a learned potential, on a structure that the potential relaxed and DFT didn't gives MgTa3N4 [P63/mmc] a volume by a learned potential, on a structure that it relaxed and DFT didn't of 10.44 Å³ per atom, a formation energy by a learned potential, on a structure that it relaxed and DFT didn't of -1.256 eV per atom and an energy above rivals by a learned potential, on a structure that it relaxed and DFT didn't of 64 meV per atom.

a learned potential, on a structure that the potential relaxed and DFT didn't predicts that Sr3Ni26 [Cmmm] has a volume by a learned potential, on a structure that it relaxed and DFT didn't of 15.34 Å³ per atom, a formation energy by a learned potential, on a structure that it relaxed and DFT didn't of 0.064 eV per atom and an energy above rivals by a learned potential, on a structure that it relaxed and DFT didn't of 77 meV per atom.

a learned potential, on a structure that the potential relaxed and DFT didn't predicts that CsYHf2Te6 [Cmc21] has a volume by a learned potential, on a structure that it relaxed and DFT didn't of 40.79 Å³ per atom, a formation energy by a learned potential, on a structure that it relaxed and DFT didn't of -1.232 eV per atom and an energy above rivals by a learned potential, on a structure that it relaxed and DFT didn't of 28 meV per atom.

a learned potential, on a structure that the potential relaxed and DFT didn't gives LuTaON2 [P63cm] a volume by a learned potential, on a structure that it relaxed and DFT didn't of 12.98 Å³ per atom, a formation energy by a learned potential, on a structure that it relaxed and DFT didn't of -2.069 eV per atom and an energy above rivals by a learned potential, on a structure that it relaxed and DFT didn't of 142 meV per atom.